HSE06-D3(BJ)//r²SCAN+rVV10 gives the reaction Sn(acac)4* + 4 H* (on O) → Sn vacancy holding 4 H + Sn(acac)4(g) at a top Sn atom (originally bonded to 5 O) on bare rutile SnO2(110) (1.29 nm² cell) (remark: not checked against measurements; a state may be metastable; crowded by its periodic images; sensitive to the slab's thickness) a ΔE_des of the etch product of 4.41 eV.